Computed values

We ran optPBE-vdW on a (100)-oriented surface of lead copper fluoride PbCuF4 in C2/m (slab thickness = 11.7 Å) and found that its largest spin moment on one atom is 0.680 μB.
We ran DFT (r2SCAN) on Hf substituting for Ca in scheelite-type CaMoO4 in I41/a (1 in 4) (remark: doubtful: the result may have an error that comes from the set-up or the analysis) and found that its largest spin moment on one atom is 0.473 μB.
When ZrNbCo4 in F-43m is calculated with mBEEF (remark: doubtful), the largest spin moment on one atom is 1.229 μB.
We ran RS-DDH on the In_{Sr} defect in CsSrBi intermetallic in P4/nmm (1 out of 8) and found that its largest spin moment on one atom is 0.069 μB.
When LaY5Ir2O14 in C2/m is calculated with HISS, the largest spin moment on one atom is 1.182 μB.
We ran DFT (r2SCAN) on Ca substituting for Sn in cubic BaSnO3 in Pm-3m (1 in 8) and found that its largest spin moment on one atom is 0.130 μB.
We ran DFT (r2SCAN) on a (100)-oriented surface of cesium nickel bromide Cs2NiBr5 in I4mm (slab thickness = 15.0 Å) and found that its largest spin moment on one atom is 0.925 μB.
We ran HISS on a (010)-oriented surface of neodymium oxide NdO2 in C2/m (slab thickness = 4.0 Å) and found that its largest spin moment on one atom is 2.837 μB.
We ran DFT (LDA) on a (110)-oriented surface of zirconium molybdenum oxide ZrMoO4 in I41/amd (slab thickness = 8.8 Å) (remark: doubtful) and found that its largest spin moment on one atom is 1.016 μB.
When the rubidium manganese oxide RbMnO2 in P-1 is calculated with LDA+U (remark: not the ground state), the largest spin moment on one atom is 3.778 μB.
We ran BEEF-vdW on the lithium manganese tin selenide Li2MnSnSe4 in I-4 and found that its largest spin moment on one atom is 4.246 μB.
We ran DFT (PBEsol) on a (100)-oriented surface of cesium rhodium oxide Cs4RhO4 in I4/m (slab thickness = 8.6 Å) (remark: not the ground state) and found that its largest spin moment on one atom is 1.329 μB.
We ran vdW-DF on the strontium vanadium aluminum sulfide SrVAlS4 in P4/nbm and found that its largest spin moment on one atom is 1.873 μB.
We ran hybrid DFT (HSE06) on the iridium fluoride IrF4 in Fdd2 and found that its largest spin moment on one atom is 0.567 μB.
We ran DFT (r2SCAN) on RhAgP2O8 in P-1 and found that its largest spin moment on one atom is 0.456 μB.
We ran PBEsol+SOC on Ag2MnSnBr6 in R-3 and found that its largest spin moment on one atom is 4.325 μB and its largest orbital moment on one atom, in size is 0.013 μB.
When ZnMnAsO in P4mm is calculated with EV93, the largest spin moment on one atom is 3.990 μB.
We ran DFT (r2SCAN) on the CmO2(111) surface in Fm-3m (slab thickness = 9.3 Å) and found that its largest spin moment on one atom is 5.968 μB.
We ran DFT (PBEsol) on the Re_{Lu} defect in fergusonite LuNbO4 (1 out of 4) (remark: doubtful: two programs disagree under PBEsol) and found that its largest spin moment on one atom is 1.147 μB.
We ran DFT (PBEsol) on a (100)-oriented surface of barium copper cobalt fluoride BaCuCoF6 in C2 (slab thickness = 5.6 Å) and found that its largest spin moment on one atom is 2.634 μB.
When Co3InN in Pm-3m is calculated with hybrid DFT (HSE06), the largest spin moment on one atom is 1.155 μB.
When RbCrC2O6 in R-3 is calculated with TASK, the largest spin moment on one atom is 3.076 μB.
We ran HISS on a (100) film of BaTiNiAs2 (about 12 Å thick, with Hf for the outermost Ti) and found that its largest spin moment on one atom is 0.881 μB.
We ran DFT (r2SCAN) on the triclinic CuWO4(110) surface (slab thickness = 6.9 Å) (remark: not the ground state) and found that its largest spin moment on one atom is 0.712 μB.